Calculated properties

Crystal	Theory	Remark	Adatom hop rate per path along the easy diffusion direction at 25 °C [s⁻¹]	Adatom hop rate per path along the easy diffusion direction at 100 °C [s⁻¹]	Adatom hop rate per path along the easy diffusion direction at 250 °C [s⁻¹]	Adatom hop rate per path along the easy diffusion direction at 400 °C [s⁻¹]
single ruthenium adatom on Cu(111) whose surface layer is a quarter Mn	transition-state theory on r2SCAN+rVV10 with PBEsol's prefactor	not checked against measurements; functionals disagree on its spin; the added element's arrangement is assumed	2.6e+06	3.8e+07	8.4e+08	4.7e+09